Computed values

PBEsol on HSE06 geometries gives a defect pair of H in an interstitial position and the O vacancy in zircon-type HfSiO$_{4}$ (charge 0, spin 1/2, about Cs symmetry) (remark: this charge is never the stable one) a net spin magnetization summed over all H sites of 0.20 electrons, a net spin magnetization summed over all Hf sites of 0.50 electrons, a net spin magnetization summed over all O sites of 0.22 electrons and a net spin magnetization summed over all Si sites of 0.08 electrons.

HSE06 (partly with r2SCAN force constants) + T-matrix and Boltzmann transport gives a Pt substitutional on C in 3C-SiC (charge +2, no free-carrier scattering, 1e20 defects/cm³) (remark: the same calculation in r2SCAN missed its lab check on dopants that give free carriers; the defect's scattering is probably a little low; from a small supercell, whose images affect the defect strongly) a mean phonon-defect scattering rate at 2 THz (force-constant perturbation only) of 0.13 ns⁻¹, a mean phonon-defect scattering rate at 3 THz (force-constant perturbation only) of 0.76 ns⁻¹, a mean phonon-defect scattering rate at 4 THz (force-constant perturbation only) of 4.0 ns⁻¹, a mean phonon-defect scattering rate at 6 THz (force-constant perturbation only) of 200 ns⁻¹, a mean phonon-defect scattering rate at 8 THz (force-constant perturbation only) of 100 ns⁻¹ and a mean phonon-defect scattering rate at 12 THz (force-constant perturbation only) of 91 ns⁻¹.

ωB97M-V/SMD//B3LYP-D4 predicts that the aqueous cleavage of the Ga-O bond of Ga(OH)2(H2O)-OZn(OH)(H2O)2 (a cluster model of an oxide of In, Ga, Zn or Sn, such as IGZO or ITO) by water (3 further explicit waters, in pure water, hydrolysis) (remark: this method missed its lab check; the metal has fewer neighbors than in many solids, so may react far more easily than its film; the metal may hold too few waters; ωB97M-V's barriers on metals are below measured ones; forms with a further bridge, which can be much lower, were left out) has a maximum Gibbs energy rise from the reactants or any minimum to a later transition state at 25 °C of 46.1 kJ/mol and a log10 of the Eyring rate constant per bond (s⁻¹) in pure water at 25 °C of 4.7.

rev-vdW-DF2//r2SCAN+rVV10 gives the ligand transfer F* + Al(CH3)3 → CH3* + AlF(CH3)2, which hands CH3 to a top Al atom (originally bonded to 3 O and 3 F) on F-terminated α-Al$_{2}$O$_{3}$(0001) (15.3 F/nm²) (1.37 nm² cell) (remark: not checked against measurements; a surface atom is also pulled from its site) a reaction energy to the adsorbed products, referenced to the separated reactants, excluding desorption of 0.21 eV.